crystal, symmetry, functional, remark, energy of formation [eV per atom]
Al2ScN3, Cc, vdW-DF-cx, doubtful: it includes the strain energy of another functional's geometry, -1.8